Simulation summary

When hexagonal GeSSe (space group P6$_{3}$mc) is calculated with PBE+D3(BJ), the isotropic shear modulus μ (Hill approximation) is 21.62 GPa, the Young's modulus E in the Hill approximation is 54.70 GPa, the C11 is 124.6 GPa, the C12 is 48.07 GPa, the C13 is 13.36 GPa and the C33 is 34.13 GPa. We ran r²SCAN+D4 on K2IBr (space group P4/mmm) and found that its isotropic shear modulus μ (Hill approximation) is 8.46 GPa, its Young's modulus E in the Hill approximation is 21.80 GPa, its C11 is 42.57 GPa, its C12 is 4.35 GPa and its C13 is 4.84 GPa. When trigonal SnZrSe$_{4}$ (space group P-3m1) is calculated with PBE+D3(BJ), the isotropic shear modulus μ (Hill approximation) is 22.08 GPa, the Young's modulus E in the Hill approximation is 54.75 GPa, the C11 is 109.8 GPa, the C12 is 26.21 GPa, the C13 is 12.00 GPa and the C33 is 39.07 GPa. When orthorhombic CoMnSc (space group Imma) is calculated with PET-OMat-S (machine-learned potential) (remark: not the ground state), the isotropic shear modulus μ (Hill approximation) is 48.67 GPa and the Young's modulus E in the Hill approximation is 130.3 GPa. When tetragonal GaCo$_{3}$Mn$_{3}$Si (space group P4mm) is calculated with SevenNet-l3i5 (machine-learned potential) (remark: doubtful: it relaxed to a cell whose proportions differ from the given one's by over 8%), the isotropic shear modulus μ (Hill approximation) is 69.99 GPa, the Young's modulus E in the Hill approximation is 189.3 GPa, the C11 is 282.5 GPa, the C12 is 146.5 GPa, the C13 is 205.6 GPa and the C33 is 249.4 GPa. When tetragonal TaSbV$_{2}$O$_{10}$ (space group P4) is calculated with SevenNet-l3i5 (machine-learned potential) (remark: doubtful), the isotropic shear modulus μ (Hill approximation) is 51.70 GPa, the Young's modulus E in the Hill approximation is 109.6 GPa, the Poisson's ratio (Voigt–Reuss–Hill average) is 0.060, the aggregate compressional wave velocity V$_{P}$ is 4.731 km/s, the polycrystalline transverse sound velocity is 3.236 km/s and the θ$_{D}$ from the mean sound velocity is 440.1 K. When rhombohedral ordered Sn$_{0.375}$Ge$_{0.0625}$Si$_{0.5625}$ (space group R3m) is calculated with PET-MAD-S 1.6 (machine-learned potential), the isotropic shear modulus μ (Hill approximation) is 32.25 GPa, the Young's modulus E in the Hill approximation is 82.45 GPa, the C11 is 109.8 GPa, the C12 is 38.09 GPa, the C13 is 34.49 GPa and the C33 is 125.0 GPa. When monoclinic HgCd$_{5}$S$_{3}$Se$_{3}$ (space group Cm) is calculated with Stillinger-Weber (force field), the isotropic shear modulus μ (Hill approximation) is 33.17 GPa and the Young's modulus E in the Hill approximation is 83.48 GPa. We ran DFT-LDA on sodalite-type magnesium oxide and found that its isotropic shear modulus μ (Hill approximation) is 34.01 GPa, its Young's modulus E in the Hill approximation is 92.06 GPa and its energy relative to the rock-salt phase is 232.8 meV per atom. Experimentally, MgO (NaCl type, Fm-3m) has a Young's modulus of 310 GPa (polycrystal). Experimentally, MgO (periclase, Fm-3m) has a shear modulus of 130.8 GPa (single crystal, 298 K, Hill average from single-crystal moduli). We ran GFN1-xTB (tight binding) on 2H-WSe2 (space group P63/mmc) and found that its isotropic shear modulus μ (Hill approximation) is 40.09 GPa, its Young's modulus E in the Hill approximation is 96.76 GPa, its C11 is 183.3 GPa, its C12 is 24.11 GPa and its C13 is 11.90 GPa. Measurements on WSe2 (P63/mmc) find a Young's modulus of 258.6 GPa (monolayer). We ran PET-OMAD-S (machine-learned potential) on rhombohedral B$_{13}$Si$_{2}$ (space group R-3m) and found that its isotropic shear modulus μ (Hill approximation) is 90.85 GPa, its Young's modulus E in the Hill approximation is 224.2 GPa, its C11 is 348.3 GPa, its C12 is 149.8 GPa, its C13 is 10.49 GPa and its C33 is 273.1 GPa. When cubic ZnHf (space group Pm-3m) is calculated with PET-OMat-S (machine-learned potential), the isotropic shear modulus μ (Hill approximation) is 42.02 GPa, the Young's modulus E in the Hill approximation is 112.3 GPa, the C11 is 137.7 GPa, the C12 is 102.7 GPa, the C44 is 74.43 GPa and the Poisson's ratio (Voigt–Reuss–Hill average) is 0.336.